We ran r²SCAN on a neutral Pd vacancy (site 3 of 4) in Nb2VPd9 [P4/mmm] (24-atom cell) and found that its average nearest-neighbor outward relaxation at the defect site is -0.042 Å and its largest displacement of a host atom is 0.072 Å. When a neutral In-site vacancy (site 2 of 2) in trigonal InGaAlSb3 [P3m1, #156] (36-atom cell) is calculated with r²SCAN, the average nearest-neighbor outward relaxation at the defect site is -0.412 Å and the largest displacement of a host atom is 0.489 Å. We ran r²SCAN on a neutral F-site vacancy in triclinic MgMnVP2O8F2 [P-1, #2] (30-atom cell) and found that its average nearest-neighbor outward relaxation at the defect site is 0.181 Å and its largest displacement of a host atom is 0.286 Å. We ran r²SCAN on a neutral Nb vacancy in Nb2Pd9Zn [P4/mmm] (24-atom cell) and found that its average nearest-neighbor outward relaxation at the defect site is -0.005 Å and its largest displacement of a host atom is 0.152 Å. We ran r²SCAN on a neutral N-site vacancy (next to 2 Ta and 2 Zr) in orthorhombic ZrTa2N4 [Cmcm, #63] (42-atom cell) and found that its average nearest-neighbor outward relaxation at the defect site is -0.055 Å and its largest displacement of a host atom is 0.104 Å. When a neutral Ga-site vacancy (9-fold site) in trigonal Hf3Co2Ga4 [P3, #143] (27-atom cell) is calculated with r²SCAN, the average nearest-neighbor outward relaxation at the defect site is -0.020 Å and the largest displacement of a host atom is 0.055 Å. We ran r²SCAN on a neutral Sc-on-Sn antisite defect in tetragonal MgSc2Sn2 [P4/mbm, #127] (30-atom cell) and found that its average nearest-neighbor outward relaxation at the defect site is 0.042 Å and its largest displacement of a host atom is 0.156 Å. When a neutral Ru-site vacancy in tetragonal Ru2CoAl3 [P4/mmm, #123] (24-atom cell) is calculated with r²SCAN, the average nearest-neighbor outward relaxation at the defect site is -0.008 Å and the largest displacement of a host atom is 0.025 Å. We ran r²SCAN on a neutral Cu-site vacancy in tetragonal Ti2WCu [P4/mmm, #123] (32-atom cell) (remark: doubtful: a label or description may not fit the structure that was computed) and found that its average nearest-neighbor outward relaxation at the defect site is -0.003 Å. We ran r²SCAN on a neutral Fe-on-Sn antisite defect in cubic TaMnFeSn [F-43m, #216] (32-atom cell) and found that its average nearest-neighbor outward relaxation at the defect site is -0.157 Å and its largest displacement of a host atom is 0.186 Å. We ran r²SCAN+rVV10 on a neutral Mo vacancy (site 2 of 2) in WTiMo2Se8 [Pmm2] (24-atom cell) and found that its average nearest-neighbor outward relaxation at the defect site is 0.038 Å and its largest displacement of a host atom is 0.474 Å. When a neutral Sr-site vacancy (12-fold site) in triclinic SrYO [P-1, #2] (36-atom cell) is calculated with r²SCAN, the average nearest-neighbor outward relaxation at the defect site is -0.063 Å and the largest displacement of a host atom is 0.569 Å. When a neutral Se-on-Si antisite defect in monoclinic Ag2HgSiSe2Te2 [C2, #5] (32-atom cell) is calculated with r²SCAN, the average nearest-neighbor outward relaxation at the defect site is 0.229 Å and the largest displacement of a host atom is 0.485 Å. When a neutral Pd-site vacancy (next to 8 Pd and 4 Te) in tetragonal TaPd6Te [P4/mmm, #123] (32-atom cell) is calculated with r²SCAN, the average nearest-neighbor outward relaxation at the defect site is -0.003 Å and the largest displacement of a host atom is 0.015 Å. We ran r²SCAN on a neutral Cu-site vacancy (2-fold site) in vesignieite (BaH2Cu3V2O10) [C2/m, #12] (36-atom cell) (remark: not the ground state) and found that its average nearest-neighbor outward relaxation at the defect site is -0.131 Å and its largest displacement of a host atom is 0.395 Å. We ran r²SCAN on a neutral Ag vacancy (site 2 of 4) in Au4Ag7Sb [C2/m] (36-atom cell) and found that its average nearest-neighbor outward relaxation at the defect site is -0.046 Å and its largest displacement of a host atom is 0.133 Å. When a neutral Ge-site vacancy (site 3 of 4) in monoclinic Ge2Si3 [Cm, #8] (30-atom cell) is calculated with r²SCAN, the average nearest-neighbor outward relaxation at the defect site is -0.189 Å and the largest displacement of a host atom is 0.204 Å. We ran PBEsol on a neutral Cs vacancy in CsMnAs [P4/nmm] (24-atom cell) and found that its average nearest-neighbor outward relaxation at the defect site is 0.000 Å and its largest displacement of a host atom is 0.035 Å. We ran PBEsol on a neutral Te vacancy (next to 4 Cd) in Cd4ZnTe5 [I-4] (30-atom cell) and found that its average nearest-neighbor outward relaxation at the defect site is -0.421 Å and its largest displacement of a host atom is 0.855 Å. When a neutral Al vacancy (site 1 of 4) in Ga4Al4As7Sb [Cm] (32-atom cell) is calculated with r²SCAN, the average nearest-neighbor outward relaxation at the defect site is -0.104 Å and the largest displacement of a host atom is 0.196 Å. We ran HSE06 on a neutral Hf-site vacancy (site 2 of 2) in monoclinic Hf3ZrO8 [C2/m, #12] (36-atom cell) and found that its average nearest-neighbor outward relaxation at the defect site is 0.172 Å and its largest displacement of a host atom is 0.483 Å. When a neutral Sn-site vacancy (site 2 of 4) in monoclinic Sn4GeSi9 [Cm, #8] (42-atom cell) is calculated with r²SCAN, the average nearest-neighbor outward relaxation at the defect site is -0.475 Å and the largest displacement of a host atom is 0.561 Å. We ran r²SCAN on a neutral Ir vacancy in Zr4IrPt [P4/mcc] (24-atom cell) and found that its average nearest-neighbor outward relaxation at the defect site is -0.014 Å and its largest displacement of a host atom is 0.097 Å. When a neutral Ba-site vacancy in trigonal BaMnPtO6 [P312, #149] (54-atom cell) is calculated with r²SCAN, the average nearest-neighbor outward relaxation at the defect site is 0.028 Å and the largest displacement of a host atom is 0.078 Å. When a neutral Si-site vacancy (4-fold site) in tetragonal La2Ir4CuSi3 [P-4m2, #115] (30-atom cell) is calculated with r²SCAN, the average nearest-neighbor outward relaxation at the defect site is 0.174 Å and the largest displacement of a host atom is 0.175 Å. We ran r²SCAN on a neutral Si-on-Co antisite defect (next to 3 Ge, 8 Ni and 2 Si) in monoclinic Co2Ni6SiGe3 [Pm, #6] (24-atom cell) and found that its average nearest-neighbor outward relaxation at the defect site is -0.021 Å and its largest displacement of a host atom is 0.373 Å. When a neutral Al-on-B antisite defect in trigonal Ga4AlBP6 [P3m1, #156] (48-atom cell) is calculated with r²SCAN (remark: doubtful: the result may have an error that comes from the set-up or the analysis), the average nearest-neighbor outward relaxation at the defect site is 0.251 Å. We ran r²SCAN on a neutral Al vacancy in Ti3Nb2Al2C3 [R-3m] (40-atom cell) and found that its average nearest-neighbor outward relaxation at the defect site is -0.001 Å and its largest displacement of a host atom is 0.077 Å. We ran HSE06 on a neutral Al-on-P antisite defect in monoclinic NaAlPO4F [C2/c, #15] (48-atom cell) and found that its average nearest-neighbor outward relaxation at the defect site is 0.184 Å and its largest displacement of a host atom is 0.238 Å. We ran r²SCAN on a neutral P-on-Al antisite defect (next to 4 P) in trigonal InAl3P2As2 [P3m1, #156] (32-atom cell) and found that its average nearest-neighbor outward relaxation at the defect site is 0.017 Å and its largest displacement of a host atom is 0.140 Å. We ran PBEsol on a neutral Se-site vacancy (site 1 of 2) in orthorhombic Cu2FeSiSe4 [Fmm2, #42] (32-atom cell) and found that its average nearest-neighbor outward relaxation at the defect site is -0.676 Å and its largest displacement of a host atom is 1.008 Å. We ran r²SCAN+D3(BJ) on a neutral H-site vacancy (site 2 of 3) in tetragonal LiYB4H16 [P-42m, #111] (44-atom cell) and found that its average nearest-neighbor outward relaxation at the defect site is 0.278 Å and its largest displacement of a host atom is 0.294 Å.